{"formula": "x = 1.5 composition of a-SiOₓ modeled by Si₄₄O₆₆", "case": "one HF molecule, at one cell's bottleneck, in a ring of 8 Si and 7 O atoms, centred 1.81 Å from the nearest atom of the undisturbed glass, closest contact H to O 1.68 Å", "xc": "PBE0-D3(BJ) on r²SCAN+rVV10 geometries", "remark": "not checked against measurements; the glass is a bond-switching model", "activation energy of permeability (peak of the lowest-barrier path across the glass, gas-phase reference) [eV]": 0.61, "migration barrier from the lowest-energy site to the highest saddle point on the most favorable path through the glass [eV]": 1.11}
{"formula": "glassy Ga₂O₃", "case": "one triplet O2 molecule", "xc": "PBE0-D3(BJ) on r²SCAN+rVV10 geometries", "remark": "not checked against measurements; a learned potential made the glass; the search can miss sites where the gas takes an electron or reacts; in some cells the gas only turns or shifts at the saddle, or the gas is partly an ion, which semilocal DFT favours, or some of the gas's spin passes to the glass, or the barrier is only a lower bound for its path, or a lower path may be missing", "median permeation barrier over 5 cells (highest point on the lowest-barrier path through the glass, relative to the free gas) [eV]": 3.66, "overall diffusion barrier along the optimal minimum-energy path (MEP) through the glass, referenced to the lowest-energy site (5-cell median) [eV]": 2.83}